DFT results

[DFT (r2SCAN)] InOI in Cmcm, No. 63: effective mass of electrons = 0.27 m_e
[DFT (r2SCAN)] CdCN2 in R-3m: effective mass of electrons = 0.69 m_e
[r2SCAN+rVV10] YBiO2Br2 in Pmma: effective mass of electrons = 0.62 m_e
[DFT (r2SCAN)] Zn2YSbO6 in R3, No. 146: effective mass of electrons = 0.33 m_e
[DFT (r2SCAN)] AgAuCl2 in C2/m: effective mass of electrons = 0.50 m_e
[DFT (r2SCAN)] WMoSe4 in P-6m2: effective mass of electrons = 0.82 m_e
[r2SCAN+rVV10] Re4Se3S5 in P1, No. 1: effective mass of electrons = 0.75 m_e
[r2SCAN+rVV10] BiSbBr2 in C2/m: effective mass of electrons = 0.32 m_e
[DFT (r2SCAN)] LiLuS2 in R-3m: effective mass of electrons = 0.46 m_e
[r2SCAN+D4] Bi2YO4I in P4/mmm, No. 123: effective mass of electrons = 0.24 m_e
[r2SCAN+rVV10] CuBa2LiAs2 in P-6m2, No. 187: effective mass of electrons = 1.51 m_e
[DFT (r2SCAN)] scheelite-type ReTlO4: effective mass of electrons = 1.45 m_e
[r2SCAN+rVV10, without spin-orbit coupling] WSeS in P-3m1, No. 164: effective mass of electrons = 0.57 m_e
[DFT (r2SCAN)] KSi2N3 in Cmc21, No. 36: effective mass of electrons = 0.67 m_e
[r2SCAN+rVV10] Mo2ZrO8 in C2/m, No. 12: effective mass of electrons = 1.09 m_e
[DFT (r2SCAN)] Sn2CaBaO6 in Pmc21, No. 26: effective mass of electrons = 0.37 m_e
[DFT (r2SCAN)] HgAs2O6 in P63/mcm: effective mass of electrons = 0.23 m_e
[DFT (r2SCAN)] ZrSr2O4 in Pbca, No. 61: effective mass of electrons = 0.71 m_e
[r2SCAN+rVV10] Ca2SrBaTe4 in P63/mmc, No. 194: effective mass of electrons = 0.48 m_e
[DFT (r2SCAN)] AlAsO4 in I-4, No. 82: effective mass of electrons = 0.57 m_e
[DFT (r2SCAN)] ThLa2O4Te in P4/mmm, No. 123: effective mass of electrons = 0.76 m_e
[r2SCAN+D4] Sb3AsO2S4 in P-1, No. 2: effective mass of electrons = 0.54 m_e
[r2SCAN+rVV10] SrMg2N2 in P63/mmc: effective mass of electrons = 0.24 m_e
[DFT (r2SCAN)] Ba2Si in Pnma: effective mass of electrons = 0.33 m_e
[DFT (r2SCAN)] scheelite-type PbWO4 in I41/a: effective mass of electrons = 1.12 m_e
[DFT (r2SCAN)] CaTiN2 in Pmmn: effective mass of electrons = 0.36 m_e
[DFT (r2SCAN)] KRbO2 in P-62m, No. 189: effective mass of electrons = 0.76 m_e
[DFT (r2SCAN)] FeNaAs in P4/nmm, No. 129: effective mass of electrons = 2.12 m_e
[r2SCAN+rVV10] KGe2I5 in I4/mcm: effective mass of electrons = 0.27 m_e
[DFT (r2SCAN)] ZnHgI4 in P-4m2, No. 115: effective mass of electrons = 0.30 m_e
[DFT (r2SCAN)] melilite-type ZnCa2Si2O7: effective mass of electrons = 0.49 m_e
[DFT (r2SCAN)] Pb2OClF in Cmme, No. 67: effective mass of electrons = 0.39 m_e